{"compound": "SiO2 on Si(001) (model 2)", "system": "Si atom (bonded to 3 Si at 2.35 to 2.39 Å; 0.0 Å from the defect's centre; 0.9 Å into the Si from the interface) at a Si dangling bond (backed by three Si, a centre of the Pb family) (charge -1; 0.9 Å into the Si from the interface) in a stack", "method": "HSE06", "remark": "one small model of the interface", "IAO-derived net atomic charge q(Si) in the ground state [e]": -0.37}